We ran PBEsol+DMFT on MgY2Ni9 (space group R3m) and found that its largest long-lived d-shell local moment in the paramagnetic state is 0.169 Bohr magnetons, its maximum instantaneous local moment of a d shell is 1.013 Bohr magnetons and its quasiparticle mass enhancement 1/Z is 1.688.
We ran PBEsol+DMFT on a (10-10) surface slab of NiCoGe (about 11 Å thick (on the ordered crystal's own axes), with Ir for the outermost Co) and found that its largest long-lived d-shell local moment in the paramagnetic state is 0.365 Bohr magnetons, its maximum instantaneous local moment of a d shell is 1.419 Bohr magnetons and its quasiparticle mass enhancement 1/Z is 1.539.
We ran PBEsol+DMFT on monoclinic Cr2NbSeS5 (space group Cm, #8) and found that its largest long-lived d-shell local moment in the paramagnetic state is 2.755 Bohr magnetons and its maximum instantaneous local moment of a d shell is 3.079 Bohr magnetons.
We ran PBEsol+DMFT on the point defect V_Co (q = 0) (next to 12 Co) in tetragonal CuCo3 (space group P4/mmm, #123) (32-atom cell) and found that its largest long-lived d-shell local moment in the paramagnetic state is 0.965 Bohr magnetons and its maximum instantaneous local moment of a d shell is 1.652 Bohr magnetons.